{"compound": "cerium dioxide", "space_group": "No. 225", "system": "CaF2-type, under uniaxial tensile stress along [110]", "method": "r²SCAN", "Ce-O bond length (most elongated bond of this type) under a tensile strain of 0% [Å]": 2.356, "Ce-O bond length (most elongated bond of this type) under a tensile strain of 1% [Å]": 2.369, "Ce-O bond length (most elongated bond of this type) under a tensile strain of 2.5% [Å]": 2.391, "Ce-O bond length (most elongated bond of this type) under a tensile strain of 5% [Å]": 2.427, "Ce-O bond length (most elongated bond of this type) under a tensile strain of 7.5% [Å]": 2.465, "Ce-O bond length (most elongated bond of this type) under a tensile strain of 10% [Å]": 2.504}